Relaxed structures from a DFT study of Ru(hfac)2(CO)2 adsorbed on Ru(0001) precovered with 12.6 Si per nm²

They can include metastable forms and reference structures, such as a clean host or a free molecule. Learned potentials proposed many of the starting structures, and made any amorphous part.

A slab (C12F12H2O6Ru101Si20), relaxed in rev-vdW-DF2 with the first 50 atoms held:
153
Lattice="13.5531 0 0 -6.7765 11.7373 0 0 0 30" pbc="T T F"
Ru 0 1.565 6
Ru 2.711 1.565 6
Ru 5.421 1.565 6
Ru 8.132 1.565 6
Ru 10.842 1.565 6
Ru -1.355 3.912 6
Ru 1.355 3.912 6
Ru 4.066 3.912 6
Ru 6.777 3.912 6
Ru 9.487 3.912 6
Ru -2.711 6.26 6
Ru 0 6.26 6
Ru 2.711 6.26 6
Ru 5.421 6.26 6
Ru 8.132 6.26 6
Ru -4.066 8.607 6
Ru -1.355 8.607 6
Ru 1.355 8.607 6
Ru 4.066 8.607 6
Ru 6.776 8.607 6
Ru -5.421 10.955 6
Ru -2.711 10.955 6
Ru 0 10.955 6
Ru 2.711 10.955 6
Ru 5.421 10.955 6
Ru 1.355 0.782 8.138
Ru 4.066 0.782 8.138
Ru 6.777 0.782 8.138
Ru 9.487 0.782 8.138
Ru 12.198 0.782 8.138
Ru 0 3.13 8.138
Ru 2.711 3.13 8.138
Ru 5.421 3.13 8.138
Ru 8.132 3.13 8.138
Ru 10.843 3.13 8.138
Ru -1.355 5.477 8.138
Ru 1.355 5.477 8.138
Ru 4.066 5.477 8.138
Ru 6.777 5.477 8.138
Ru 9.487 5.477 8.138
Ru -2.711 7.825 8.138
Ru 0 7.825 8.138
Ru 2.711 7.825 8.138
Ru 5.421 7.825 8.138
Ru 8.132 7.825 8.138
Ru -4.066 10.172 8.138
Ru -1.355 10.172 8.138
Ru 1.355 10.172 8.138
Ru 4.066 10.172 8.138
Ru 6.777 10.172 8.138
Ru 5.422 1.59 10.226
Ru -1.355 3.913 10.241
Ru 1.363 3.917 10.248
Ru 9.481 3.916 10.246
Ru 5.423 6.24 10.248
Ru 2.711 6.26 10.238
Ru 8.131 6.26 10.24
Ru -4.056 8.618 10.229
Ru 1.346 8.617 10.228
Ru 4.065 8.607 10.237
Ru 6.781 8.605 10.239
Ru -2.687 10.925 10.247
Ru -0.022 10.925 10.246
Ru 5.422 10.962 10.238
Ru 0.002 1.556 10.251
Ru 2.713 1.574 10.252
Ru 8.129 1.574 10.253
Ru 10.842 1.558 10.25
Ru 4.091 3.894 10.251
Ru 6.755 3.897 10.251
Ru -2.715 6.274 10.262
Ru 0.008 6.272 10.263
Ru -1.355 8.639 10.264
Ru -5.408 10.955 10.256
Ru 2.697 10.956 10.253
Ru 4.071 0.805 12.31
Ru 6.777 0.801 12.313
Ru 5.426 7.813 12.339
Ru 1.341 0.788 12.395
Ru 9.509 0.787 12.394
Ru 12.201 0.763 12.433
Ru 0.026 3.144 12.363
Ru 2.713 3.099 12.382
Ru 8.135 3.103 12.382
Ru 10.82 3.142 12.364
Ru -1.352 5.453 12.355
Ru 1.344 5.498 12.417
Ru 4.087 5.462 12.363
Ru 6.763 5.465 12.372
Ru 9.508 5.494 12.404
Ru -2.744 7.828 12.393
Ru 0.042 7.827 12.4
Ru 2.722 7.819 12.362
Ru 8.131 7.815 12.372
Ru -4.068 10.152 12.388
Ru 1.363 10.152 12.388
Ru 4.072 10.169 12.354
Ru 6.774 10.17 12.363
Ru 5.422 3.114 12.935
Ru -1.349 10.181 12.898
Si 0.3 11.249 14.348
Si -3.006 11.252 14.338
Si 3.786 2.049 14.395
Si 7.064 2.05 14.391
Si 1.34 2.647 14.425
Si 9.503 2.656 14.431
Si -2.59 4.611 14.399
Si -0.131 4.6 14.402
Si 5.412 5.052 14.405
Si 3.164 6.435 14.407
Si 7.651 6.448 14.431
Si -1.36 8.25 14.372
Si 4.174 8.638 14.358
Si 6.648 8.64 14.373
Si -5.427 10.574 14.428
Si 2.721 10.588 14.424
Si -0.044 0.735 14.52
Si 10.888 0.749 14.521
Si -3.522 6.812 14.498
Si 0.788 6.802 14.515
O -1.323 2.636 17.313
F -4.795 8.605 17.475
F 2.753 9.254 17.683
F -3.95 10.602 17.735
F 4.227 7.643 17.786
H 6.43 8.457 17.873
C 12.348 1.874 18.168
C 6.244 9.464 18.238
C -4.791 9.699 18.271
C 3.808 8.783 18.375
C 4.924 9.842 18.492
C 7.35 10.292 18.468
O 4.483 10.962 18.902
O -6.16 11.483 18.91
F -4.298 9.33 19.476
Ru 12.509 0.716 19.631
F 3.379 8.469 19.623
O 10.773 1.469 20.42
C 0.015 2.011 20.477
F 8.049 1.608 20.661
O 0.666 2.8 21.003
O 5.924 11.091 21.187
C 10.197 0.95 21.427
C 8.859 1.654 21.737
F 9.082 2.951 22.042
C 5.026 10.925 22.07
C 3.833 11.63 22.244
F 5.535 8.626 22.34
F 8.207 1.089 22.775
C 5.362 9.77 23.036
H 3.182 11.337 23.062
F 6.508 10.039 23.697
F 4.392 9.559 23.951

A slab (C12F12H2O6Ru101Si20), relaxed in rev-vdW-DF2 with the first 50 atoms held:
153
Lattice="13.5531 0 0 -6.7765 11.7373 0 0 0 30" pbc="T T F"
Ru 0 1.565 6
Ru 2.711 1.565 6
Ru 5.421 1.565 6
Ru 8.132 1.565 6
Ru 10.842 1.565 6
Ru -1.355 3.912 6
Ru 1.355 3.912 6
Ru 4.066 3.912 6
Ru 6.777 3.912 6
Ru 9.487 3.912 6
Ru -2.711 6.26 6
Ru 0 6.26 6
Ru 2.711 6.26 6
Ru 5.421 6.26 6
Ru 8.132 6.26 6
Ru -4.066 8.607 6
Ru -1.355 8.607 6
Ru 1.355 8.607 6
Ru 4.066 8.607 6
Ru 6.776 8.607 6
Ru -5.421 10.955 6
Ru -2.711 10.955 6
Ru 0 10.955 6
Ru 2.711 10.955 6
Ru 5.421 10.955 6
Ru 1.355 0.782 8.138
Ru 4.066 0.782 8.138
Ru 6.777 0.782 8.138
Ru 9.487 0.782 8.138
Ru 12.198 0.782 8.138
Ru 0 3.13 8.138
Ru 2.711 3.13 8.138
Ru 5.421 3.13 8.138
Ru 8.132 3.13 8.138
Ru 10.843 3.13 8.138
Ru -1.355 5.477 8.138
Ru 1.355 5.477 8.138
Ru 4.066 5.477 8.138
Ru 6.777 5.477 8.138
Ru 9.487 5.477 8.138
Ru -2.711 7.825 8.138
Ru 0 7.825 8.138
Ru 2.711 7.825 8.138
Ru 5.421 7.825 8.138
Ru 8.132 7.825 8.138
Ru -4.066 10.172 8.138
Ru -1.355 10.172 8.138
Ru 1.355 10.172 8.138
Ru 4.066 10.172 8.138
Ru 6.777 10.172 8.138
Ru 0.012 1.563 10.237
Ru 2.711 1.573 10.247
Ru 5.429 1.59 10.217
Ru 8.128 1.569 10.241
Ru 10.843 1.566 10.242
Ru 4.09 3.893 10.244
Ru 9.486 3.912 10.243
Ru 2.716 6.256 10.23
Ru 8.135 6.257 10.219
Ru -4.057 8.616 10.211
Ru 1.359 8.623 10.233
Ru -2.691 10.919 10.241
Ru -0.037 10.931 10.22
Ru 2.724 10.944 10.238
Ru -1.359 3.919 10.257
Ru 1.356 3.917 10.254
Ru 6.758 3.894 10.255
Ru -2.706 6.264 10.262
Ru 0.003 6.262 10.259
Ru 5.424 6.251 10.264
Ru -1.364 8.634 10.254
Ru 4.086 8.624 10.271
Ru 6.756 8.604 10.253
Ru 5.397 10.946 10.26
Ru -5.416 10.96 10.258
Ru 4.084 0.804 12.291
Ru 6.776 0.776 12.303
Ru 9.537 0.8 12.346
Ru 8.143 7.825 12.319
Ru 1.35 10.203 12.334
Ru 1.359 0.784 12.406
Ru 12.212 0.786 12.363
Ru 0.027 3.138 12.396
Ru 2.724 3.104 12.374
Ru 8.144 3.07 12.382
Ru 10.816 3.152 12.418
Ru 4.092 5.448 12.357
Ru -1.357 5.482 12.434
Ru 1.346 5.505 12.385
Ru 6.778 5.462 12.367
Ru 9.467 5.482 12.374
Ru -2.76 7.829 12.374
Ru 0.031 7.822 12.368
Ru 2.699 7.808 12.378
Ru -4.075 10.154 12.362
Ru 6.778 10.163 12.365
Ru 5.4 7.815 12.472
Ru 4.028 10.187 12.747
Ru 5.45 3.101 12.922
Ru -1.379 10.166 12.855
Si 8.018 6.302 14.302
Si -1.313 8.219 14.332
Si -2.979 11.245 14.317
Si 0.297 11.169 14.333
Si 10.944 0.249 14.396
Si 3.813 2.043 14.368
Si 7.094 1.976 14.387
Si 9.566 2.304 14.356
Si 0.273 4.699 14.431
Si 5.553 5 14.403
Si -3.012 6.411 14.409
Si 3.787 6.717 14.397
Si 1.265 7.084 14.411
Si 7.092 8.6 14.4
Si 2.258 9.449 14.406
Si -5.372 10.714 14.427
Si -0.101 0.821 14.497
Si 1.431 2.64 14.463
Si -2.063 4.232 14.532
Si 4.754 8.877 14.689
O 8.364 4.251 16.92
F -2.572 9.555 17.232
F -0.423 9.235 17.495
F 0.094 3.176 17.796
C 8.948 4.715 17.798
F 1.362 4.956 17.815
H 0.132 6.95 17.837
C -1.641 8.969 18.014
C -0.842 6.567 18.131
C -1.914 7.461 18.181
C 0.33 4.341 18.433
C -0.943 5.213 18.47
O -3.134 7.222 18.451
O -1.947 4.553 18.887
F -1.703 9.553 19.236
Ru 9.797 5.433 19.301
F 6.54 8.751 19.434
F 0.716 4.055 19.696
O 8.112 6.514 19.739
C 9.217 3.936 20.268
C 8.093 7.418 20.632
C 6.749 8.177 20.637
O 8.863 3.024 20.872
O -2.74 6.236 20.928
F 5.733 7.321 20.877
C -3.22 7.17 21.643
C -4.475 7.778 21.557
F 6.707 9.147 21.575
F -1.059 8.004 22.157
H -4.7 8.583 22.25
C -2.229 7.647 22.725
F -2.693 8.703 23.425
F -1.985 6.644 23.597

A slab (C12F12H2O6Ru101Si20), relaxed in rev-vdW-DF2 with the first 50 atoms held:
153
Lattice="13.5531 0 0 -6.7765 11.7373 0 0 0 30" pbc="T T F"
Ru 0 1.565 6
Ru 2.711 1.565 6
Ru 5.421 1.565 6
Ru 8.132 1.565 6
Ru 10.842 1.565 6
Ru -1.355 3.912 6
Ru 1.355 3.912 6
Ru 4.066 3.912 6
Ru 6.777 3.912 6
Ru 9.487 3.912 6
Ru -2.711 6.26 6
Ru 0 6.26 6
Ru 2.711 6.26 6
Ru 5.421 6.26 6
Ru 8.132 6.26 6
Ru -4.066 8.607 6
Ru -1.355 8.607 6
Ru 1.355 8.607 6
Ru 4.066 8.607 6
Ru 6.776 8.607 6
Ru -5.421 10.955 6
Ru -2.711 10.955 6
Ru 0 10.955 6
Ru 2.711 10.955 6
Ru 5.421 10.955 6
Ru 1.355 0.782 8.138
Ru 4.066 0.782 8.138
Ru 6.777 0.782 8.138
Ru 9.487 0.782 8.138
Ru 12.198 0.782 8.138
Ru 0 3.13 8.138
Ru 2.711 3.13 8.138
Ru 5.421 3.13 8.138
Ru 8.132 3.13 8.138
Ru 10.843 3.13 8.138
Ru -1.355 5.477 8.138
Ru 1.355 5.477 8.138
Ru 4.066 5.477 8.138
Ru 6.777 5.477 8.138
Ru 9.487 5.477 8.138
Ru -2.711 7.825 8.138
Ru 0 7.825 8.138
Ru 2.711 7.825 8.138
Ru 5.421 7.825 8.138
Ru 8.132 7.825 8.138
Ru -4.066 10.172 8.138
Ru -1.355 10.172 8.138
Ru 1.355 10.172 8.138
Ru 4.066 10.172 8.138
Ru 6.777 10.172 8.138
Ru 5.42 1.59 10.226
Ru 10.842 1.557 10.249
Ru -1.356 3.914 10.242
Ru 1.363 3.918 10.248
Ru 6.754 3.897 10.249
Ru 9.481 3.915 10.244
Ru 5.423 6.241 10.248
Ru 2.71 6.259 10.238
Ru 8.131 6.261 10.239
Ru -4.057 8.619 10.23
Ru 1.345 8.617 10.227
Ru 4.066 8.607 10.237
Ru 6.781 8.606 10.241
Ru -2.688 10.924 10.248
Ru -0.022 10.924 10.246
Ru 5.423 10.961 10.239
Ru 0.002 1.556 10.251
Ru 2.713 1.573 10.251
Ru 8.13 1.574 10.252
Ru 4.091 3.894 10.251
Ru -2.715 6.273 10.261
Ru 0.009 6.273 10.265
Ru -1.354 8.639 10.265
Ru -5.408 10.954 10.256
Ru 2.697 10.956 10.255
Ru 4.07 0.802 12.311
Ru 6.775 0.805 12.308
Ru 5.424 7.813 12.342
Ru 1.339 0.791 12.391
Ru 9.509 0.788 12.394
Ru 12.202 0.763 12.432
Ru 0.025 3.145 12.36
Ru 2.713 3.099 12.381
Ru 8.134 3.103 12.381
Ru 10.818 3.142 12.363
Ru -1.351 5.454 12.358
Ru 1.347 5.497 12.425
Ru 4.087 5.461 12.362
Ru 6.763 5.464 12.366
Ru 9.506 5.494 12.399
Ru -2.745 7.827 12.391
Ru 0.043 7.826 12.405
Ru 2.724 7.821 12.358
Ru 8.13 7.814 12.375
Ru -4.071 10.154 12.391
Ru 1.365 10.151 12.388
Ru 4.072 10.169 12.357
Ru 6.775 10.171 12.368
Ru 5.42 3.115 12.937
Ru -1.349 10.181 12.9
Si -3.005 11.247 14.346
Si 0.306 11.258 14.334
Si 3.783 2.044 14.391
Si 7.062 2.051 14.39
Si 1.334 2.626 14.414
Si 9.5 2.664 14.432
Si -2.6 4.614 14.397
Si -0.146 4.581 14.407
Si 5.416 5.058 14.399
Si 3.146 6.432 14.397
Si 7.633 6.446 14.433
Si -1.369 8.25 14.373
Si 4.158 8.634 14.369
Si 6.635 8.635 14.379
Si -5.425 10.552 14.443
Si 2.725 10.597 14.429
Si -0.044 0.712 14.52
Si 10.892 0.762 14.521
Si -3.54 6.816 14.489
Si 0.768 6.783 14.525
F 3.114 4.116 17.094
O 0.463 9.509 17.366
O -1.864 5.778 17.682
F 4.37 5.693 17.947
C 0.365 8.62 18.09
C 3.539 4.683 18.254
C -1.059 6.346 18.275
O 1.795 6.214 18.497
F 4.243 3.75 18.929
C 2.32 5.196 19.047
Ru 0.218 7.226 19.333
C 1.932 4.5 20.196
O -1.267 8.207 20.354
H 2.522 3.637 20.489
O 1.681 8.012 20.576
O 0.042 5.829 20.859
C 0.844 4.854 20.998
F -3.004 10.198 21.076
C -1.043 8.899 21.396
C 1.413 8.735 21.586
F 3.539 9.791 21.611
F -0.682 3.374 22.042
C 0.17 9.194 22.026
C -2.351 9.457 21.997
C 0.509 3.985 22.227
F -3.157 8.443 22.372
C 2.676 9.107 22.39
F 1.435 3.03 22.456
F 3.293 7.983 22.816
H 0.14 9.81 22.92
F -2.13 10.238 23.076
F 0.421 4.753 23.332
F 2.399 9.865 23.472

A slab (C12F12H2O6Ru101Si20), relaxed in rev-vdW-DF2 with the first 50 atoms held:
153
Lattice="13.5531 0 0 -6.7765 11.7373 0 0 0 30" pbc="T T F"
Ru 0 1.565 6
Ru 2.711 1.565 6
Ru 5.421 1.565 6
Ru 8.132 1.565 6
Ru 10.842 1.565 6
Ru -1.355 3.912 6
Ru 1.355 3.912 6
Ru 4.066 3.912 6
Ru 6.777 3.912 6
Ru 9.487 3.912 6
Ru -2.711 6.26 6
Ru 0 6.26 6
Ru 2.711 6.26 6
Ru 5.421 6.26 6
Ru 8.132 6.26 6
Ru -4.066 8.607 6
Ru -1.355 8.607 6
Ru 1.355 8.607 6
Ru 4.066 8.607 6
Ru 6.776 8.607 6
Ru -5.421 10.955 6
Ru -2.711 10.955 6
Ru 0 10.955 6
Ru 2.711 10.955 6
Ru 5.421 10.955 6
Ru 1.355 0.782 8.138
Ru 4.066 0.782 8.138
Ru 6.777 0.782 8.138
Ru 9.487 0.782 8.138
Ru 12.198 0.782 8.138
Ru 0 3.13 8.138
Ru 2.711 3.13 8.138
Ru 5.421 3.13 8.138
Ru 8.132 3.13 8.138
Ru 10.843 3.13 8.138
Ru -1.355 5.477 8.138
Ru 1.355 5.477 8.138
Ru 4.066 5.477 8.138
Ru 6.777 5.477 8.138
Ru 9.487 5.477 8.138
Ru -2.711 7.825 8.138
Ru 0 7.825 8.138
Ru 2.711 7.825 8.138
Ru 5.421 7.825 8.138
Ru 8.132 7.825 8.138
Ru -4.066 10.172 8.138
Ru -1.355 10.172 8.138
Ru 1.355 10.172 8.138
Ru 4.066 10.172 8.138
Ru 6.777 10.172 8.138
Ru 0.002 1.556 10.25
Ru 5.42 1.589 10.226
Ru 10.842 1.557 10.25
Ru -1.355 3.914 10.241
Ru 1.364 3.918 10.247
Ru 6.755 3.898 10.249
Ru 9.481 3.918 10.245
Ru 5.422 6.242 10.248
Ru 2.711 6.259 10.239
Ru 8.132 6.258 10.238
Ru -4.055 8.618 10.227
Ru 1.347 8.618 10.227
Ru 4.065 8.608 10.239
Ru 6.779 8.607 10.238
Ru -2.687 10.924 10.247
Ru -0.022 10.923 10.245
Ru 5.422 10.961 10.24
Ru 2.713 1.573 10.251
Ru 8.129 1.573 10.251
Ru 4.091 3.894 10.252
Ru -2.716 6.273 10.265
Ru 0.008 6.272 10.263
Ru -1.356 8.638 10.265
Ru -5.408 10.954 10.256
Ru 2.699 10.954 10.255
Ru 4.07 0.802 12.313
Ru 6.775 0.799 12.307
Ru 5.426 7.813 12.341
Ru 1.341 0.789 12.389
Ru 9.51 0.79 12.393
Ru 12.202 0.764 12.434
Ru 0.027 3.144 12.36
Ru 2.714 3.098 12.381
Ru 8.132 3.102 12.377
Ru 10.821 3.144 12.359
Ru -1.353 5.453 12.359
Ru 1.346 5.496 12.419
Ru 4.089 5.461 12.365
Ru 6.76 5.463 12.366
Ru 9.502 5.493 12.416
Ru -2.751 7.824 12.397
Ru 0.044 7.825 12.396
Ru 2.723 7.819 12.364
Ru 8.127 7.817 12.361
Ru -4.071 10.15 12.389
Ru 1.367 10.151 12.391
Ru 4.071 10.17 12.368
Ru 6.776 10.171 12.367
Ru 5.421 3.114 12.923
Ru -1.352 10.177 12.905
Si -3.012 11.246 14.342
Si 0.302 11.251 14.338
Si 7.058 2.046 14.381
Si 3.793 2.05 14.396
Si 1.344 2.637 14.421
Si 9.502 2.624 14.407
Si -2.565 4.575 14.408
Si -0.128 4.582 14.411
Si 5.424 5.046 14.405
Si 3.148 6.419 14.405
Si 7.698 6.421 14.409
Si -1.357 8.242 14.364
Si 4.176 8.613 14.367
Si 6.673 8.612 14.366
Si 2.714 10.55 14.449
Si -5.426 10.559 14.444
Si -0.037 0.725 14.516
Si 10.886 0.714 14.515
Si -3.475 6.777 14.518
Si 0.772 6.789 14.516
O 5.438 10.568 17.263
F 0.167 9.292 17.383
F 7.283 3.553 17.514
F -1.2 10.991 17.547
F 9.42 3.981 17.651
H 6.745 1.257 17.78
C 4.76 10.944 18.115
C 7.695 0.89 18.159
C 8.404 3.318 18.231
C -0.181 10.343 18.158
C 8.719 1.814 18.38
C 1.037 11.257 18.412
O 9.904 1.601 18.786
O 2.018 10.599 18.884
F -0.643 9.862 19.33
F 8.217 3.841 19.469
Ru 3.725 11.509 19.57
O 12.078 0.865 20.291
F 0.079 3.12 20.4
C 4.257 9.956 20.477
O 4.579 9.009 21.044
O 9.27 0.399 21.122
C 11.961 1.673 21.265
C -0.283 2.452 21.514
F 0.71 1.594 21.833
C 9.628 1.274 21.971
C 10.862 1.916 22.095
F 7.403 2.034 22.281
F -0.397 3.346 22.518
H 10.976 2.654 22.884
C 8.497 1.628 22.958
F 8.162 0.539 23.684
F 8.845 2.609 23.817

A slab (C12F12H2O6Ru101Si20), relaxed in rev-vdW-DF2 with the first 50 atoms held:
153
Lattice="13.5531 0 0 -6.7765 11.7373 0 0 0 30" pbc="T T F"
Ru 0 1.565 6
Ru 2.711 1.565 6
Ru 5.421 1.565 6
Ru 8.132 1.565 6
Ru 10.842 1.565 6
Ru -1.355 3.912 6
Ru 1.355 3.912 6
Ru 4.066 3.912 6
Ru 6.777 3.912 6
Ru 9.487 3.912 6
Ru -2.711 6.26 6
Ru 0 6.26 6
Ru 2.711 6.26 6
Ru 5.421 6.26 6
Ru 8.132 6.26 6
Ru -4.066 8.607 6
Ru -1.355 8.607 6
Ru 1.355 8.607 6
Ru 4.066 8.607 6
Ru 6.776 8.607 6
Ru -5.421 10.955 6
Ru -2.711 10.955 6
Ru 0 10.955 6
Ru 2.711 10.955 6
Ru 5.421 10.955 6
Ru 1.355 0.782 8.138
Ru 4.066 0.782 8.138
Ru 6.777 0.782 8.138
Ru 9.487 0.782 8.138
Ru 12.198 0.782 8.138
Ru 0 3.13 8.138
Ru 2.711 3.13 8.138
Ru 5.421 3.13 8.138
Ru 8.132 3.13 8.138
Ru 10.843 3.13 8.138
Ru -1.355 5.477 8.138
Ru 1.355 5.477 8.138
Ru 4.066 5.477 8.138
Ru 6.777 5.477 8.138
Ru 9.487 5.477 8.138
Ru -2.711 7.825 8.138
Ru 0 7.825 8.138
Ru 2.711 7.825 8.138
Ru 5.421 7.825 8.138
Ru 8.132 7.825 8.138
Ru -4.066 10.172 8.138
Ru -1.355 10.172 8.138
Ru 1.355 10.172 8.138
Ru 4.066 10.172 8.138
Ru 6.777 10.172 8.138
Ru 2.713 1.573 10.242
Ru 5.431 1.586 10.231
Ru 8.121 1.574 10.247
Ru 10.858 1.571 10.237
Ru 4.085 3.889 10.236
Ru 6.755 3.893 10.246
Ru 9.477 3.907 10.243
Ru 5.427 6.247 10.236
Ru 8.138 6.249 10.229
Ru 2.699 6.265 10.242
Ru -4.059 8.615 10.213
Ru 4.062 8.597 10.236
Ru 6.776 8.606 10.228
Ru -2.688 10.924 10.243
Ru -0.029 10.927 10.242
Ru 2.703 10.951 10.217
Ru -0.005 1.562 10.262
Ru -1.351 3.919 10.253
Ru 1.357 3.934 10.277
Ru -2.717 6.259 10.266
Ru 0.026 6.264 10.281
Ru -1.362 8.636 10.267
Ru 1.365 8.617 10.254
Ru -5.409 10.957 10.252
Ru 5.424 10.965 10.253
Ru 4.067 0.805 12.303
Ru 6.777 0.774 12.33
Ru 9.502 0.798 12.33
Ru 4.115 5.441 12.303
Ru 5.459 7.799 12.348
Ru 8.13 7.82 12.33
Ru 1.351 0.779 12.386
Ru 0.024 3.144 12.397
Ru 2.724 3.099 12.372
Ru 8.133 3.067 12.394
Ru 10.813 3.148 12.37
Ru -1.345 5.467 12.387
Ru 6.766 5.46 12.361
Ru 9.487 5.471 12.403
Ru -2.773 7.8 12.37
Ru 0.028 7.832 12.389
Ru -4.077 10.149 12.364
Ru 1.359 10.196 12.385
Ru 4.073 10.197 12.37
Ru 6.79 10.164 12.352
Ru 12.222 0.789 12.476
Ru 2.75 7.876 12.491
Ru 1.366 5.529 12.617
Ru -1.41 10.16 12.824
Ru 5.434 3.113 12.906
Si 3.944 11.707 14.207
Si 9.571 2.293 14.349
Si 3.15 6.266 14.322
Si -1.458 8.227 14.322
Si 6.85 8.594 14.347
Si 4.303 8.714 14.28
Si -2.994 11.241 14.335
Si 7.046 2.019 14.405
Si 3.815 2.05 14.378
Si -2.407 4.377 14.44
Si 5.43 5.061 14.371
Si 7.834 6.358 14.351
Si -5.421 10.696 14.398
Si 0.198 11.152 14.363
Si -0.018 0.89 14.517
Si 1.417 2.771 14.46
Si -0.037 4.663 14.517
Si -3.337 6.562 14.515
Si 1.769 9.133 14.526
Si 0.67 6.987 14.659
O 3.607 10.984 15.676
C 3.315 9.576 15.764
F 3.416 4.239 17.043
O 3.452 6.885 17.352
F -1.124 6.784 17.615
O 1.224 8.575 17.627
F -1.406 8.956 17.584
C 4.529 6.275 17.653
Ru 3.238 8.946 17.682
F 7.784 9.844 17.731
F 5.476 4.055 17.757
F 8.417 7.753 17.77
O 5.247 9.175 17.849
C 4.333 4.767 17.891
C 5.795 6.821 17.877
C 6.059 8.197 17.93
H 6.623 6.14 18.065
C 2.934 10.696 18.21
C -0.928 7.929 18.324
C 7.502 8.634 18.251
O 9.498 0.03 18.588
C 0.573 8.114 18.625
F 3.873 4.574 19.15
F -1.677 7.845 19.44
F 7.673 8.706 19.591
O 3.358 8.26 19.699
C 1.023 7.737 19.89
C 2.357 7.814 20.324
H 0.287 7.351 20.589
F 3.86 6.708 21.805
C 2.68 7.352 21.762
F 1.733 6.525 22.262
F 2.758 8.43 22.579
